Calculated properties

crystal; space group; theory; result
RaLaCuO2(BO3); #100; r2SCAN meta-GGA; "calculated minimum vertical gap between the valence and conduction bands 1.24 eV; calculated band gap with SOC 0.49 eV"
barium triflate; #15; HSE06 hybrid DFT; "calculated minimum vertical gap between the valence and conduction bands 8.53 eV; calculated band gap with SOC 8.53 eV"
Rb2Sr2IrO6; C2/m; r2SCAN meta-GGA; "calculated minimum vertical gap between the valence and conduction bands 1.16 eV; calculated band gap with SOC 0.92 eV"
Na2InUBr8; #10; r²SCAN+U; "calculated minimum vertical gap between the valence and conduction bands 0.64 eV; calculated band gap with SOC 0.39 eV"
ZnMoF5; #14; r²SCAN+U; calculated minimum vertical gap between the valence and conduction bands 3.55 eV
BaInF5; P212121; HSE06 hybrid DFT; "calculated minimum vertical gap between the valence and conduction bands 6.52 eV; calculated band gap with SOC 6.50 eV"
Cs2MgZn2Se4; #12; HSE06 hybrid DFT; "calculated minimum vertical gap between the valence and conduction bands 3.21 eV; calculated band gap with SOC 3.08 eV; calculated direct band gap with SOC 3.08 eV"
CsMg4AsP2; P4/mmm; HSE06 hybrid DFT; "calculated minimum vertical gap between the valence and conduction bands 2.04 eV; calculated band gap with SOC 1.85 eV"
V4Rh5As5; #82; HSE06 hybrid DFT; "calculated minimum vertical gap between the valence and conduction bands 1.56 eV; calculated band gap with SOC 1.34 eV"
LaAgTiO4; P4/nmm; HSE06 hybrid DFT; "calculated minimum vertical gap between the valence and conduction bands 3.30 eV; calculated band gap with SOC 3.03 eV"
Ba3ThSe7; #44; HSE06 hybrid DFT; "calculated minimum vertical gap between the valence and conduction bands 1.78 eV; calculated band gap with SOC 1.72 eV; calculated direct band gap with SOC 1.74 eV"
Tl2Bi2SnS6; #162; HSE06 hybrid DFT; "calculated minimum vertical gap between the valence and conduction bands 1.17 eV; calculated band gap with SOC 0.42 eV; calculated direct band gap with SOC 0.81 eV"
LiInP2O7; P21; GW (G₀W₀@r²SCAN); "calculated minimum vertical gap between the valence and conduction bands 7.87 eV; quasiparticle residue at the top of the valence band 0.81; spectral weight of the quasiparticle peak at the CBM 0.86; calculated band gap with SOC 7.78 eV; calculated direct band gap with SOC 7.87 eV"
Ba3P2O2S6; P-3m1; GW (G₀W₀@r²SCAN); "calculated minimum vertical gap between the valence and conduction bands 3.99 eV; quasiparticle residue at the top of the valence band 0.79; spectral weight of the quasiparticle peak at the CBM 0.82; calculated band gap with SOC 3.99 eV; calculated direct band gap with SOC 3.99 eV"
Na2CaNpF8; #119; HSE06 hybrid DFT; calculated minimum vertical gap between the valence and conduction bands 4.14 eV
Ba3LaTa3O12; #160; HSE06 hybrid DFT; "calculated minimum vertical gap between the valence and conduction bands 4.77 eV; calculated band gap with SOC 4.67 eV; calculated direct band gap with SOC 4.67 eV"
BaCuO2(O2); #2; HSE06 hybrid DFT; calculated minimum vertical gap between the valence and conduction bands 2.70 eV
C11H18N4S3; P21; HSE06 hybrid DFT; "calculated minimum vertical gap between the valence and conduction bands 3.68 eV; calculated band gap with SOC 3.35 eV"
NaGa2PaBr8; #10; HSE06 hybrid DFT; "calculated minimum vertical gap between the valence and conduction bands 1.54 eV; calculated band gap with SOC 1.33 eV; calculated direct band gap with SOC 1.35 eV"
Rb2Mg3HgF12; #166; r2SCAN meta-GGA; "calculated minimum vertical gap between the valence and conduction bands 0.58 eV; calculated band gap with SOC 0.56 eV"
RbFeInF6; #5; HSE06 hybrid DFT; calculated minimum vertical gap between the valence and conduction bands 2.93 eV
KNaMnCl4; #11; HSE06 hybrid DFT; calculated minimum vertical gap between the valence and conduction bands 5.31 eV
Sr2PO3N; #62; HSE06 hybrid DFT; "calculated minimum vertical gap between the valence and conduction bands 5.27 eV; calculated band gap with SOC 5.25 eV"
C15H14N2O4; #15; HSE06 hybrid DFT; "calculated minimum vertical gap between the valence and conduction bands 4.67 eV; calculated band gap with SOC 4.67 eV"
Ba3Sc4O9; R-3; GW (G₀W₀@r²SCAN); "calculated minimum vertical gap between the valence and conduction bands 5.88 eV; quasiparticle residue at the top of the valence band 0.76; spectral weight of the quasiparticle peak at the CBM 0.82; calculated band gap with SOC 5.63 eV; calculated direct band gap with SOC 5.88 eV"
RuCd2H6; Fm-3m; HSE06 hybrid DFT; "calculated minimum vertical gap between the valence and conduction bands 4.18 eV; calculated band gap with SOC 3.87 eV"
Ca2SnGeSe4; #10; HSE06 hybrid DFT; "calculated minimum vertical gap between the valence and conduction bands 1.47 eV; calculated band gap with SOC 1.44 eV; calculated direct band gap with SOC 1.44 eV"
MgHfNi2Bi2; I-42d; HSE06 hybrid DFT; "calculated minimum vertical gap between the valence and conduction bands 0.28 eV; calculated band gap with SOC 0.24 eV; calculated direct band gap with SOC 0.29 eV"
NaNb3O8; Ibam; HSE06 hybrid DFT; "calculated minimum vertical gap between the valence and conduction bands 3.85 eV; calculated band gap with SOC 3.79 eV"
MnS2; Fd-3m; HSE06 hybrid DFT; calculated minimum vertical gap between the valence and conduction bands 0.98 eV
YCrCl6; C2; HSE06 hybrid DFT; calculated minimum vertical gap between the valence and conduction bands 4.16 eV
Ca2MgI6; #162; HSE06 hybrid DFT; "calculated minimum vertical gap between the valence and conduction bands 4.42 eV; calculated band gap with SOC 4.03 eV; calculated direct band gap with SOC 4.10 eV"